Task: estimate the r2SCANh result for ordered K0.875Na0.125NbO2F2 [Pm].
Answer: magnetic moment 0.00 μB per atom

Q: What does Boltzmann equation in r2SCAN give for PdAg2O3 [R3c] (temperature: 300)?
A: The Tr(κL)/3 at 300 K from DFT (r2SCAN) and the Boltzmann transport equation is 2.68 W/mK, the lattice contribution to the thermal conductivity along the least conducting axis at 300 K, calculated by solving the BTE with the r²SCAN functional is 2.62 W/mK, the ratio of maximum to minimum directional lattice thermal conductivity at 300 K from the Boltzmann transport equation with the r2SCAN functional is 1.07, the mean relative phonon linewidth at 300 K (BTE, r2SCAN) is 1.97 % and the off-diagonal fraction κOD/κL at 300 K (BTE, r2SCAN) is 10.34 %.

Q: What does r²SCAN give for TiPtO4 [P21/m]?
A: The bulk modulus is 137 GPa.

Task: estimate the Boltzmann equation in r2SCAN result for K4MgP14 [P1] (temperature: 300).
Answer: κl,avg at T = 300 K (r²SCAN) 0.31 W/mK, lattice contribution to the thermal conductivity along the least conducting axis at 300 K, calculated by solving the BTE with the r²SCAN functional 0.27 W/mK, ratio of maximum to minimum directional lattice thermal conductivity at 300 K from the Boltzmann transport equation with the r2SCAN functional 1.42, mean relative phonon linewidth at 300 K (BTE, r2SCAN) 6.44 % and off-diagonal fraction κOD/κL at 300 K (BTE, r2SCAN) 49.96 %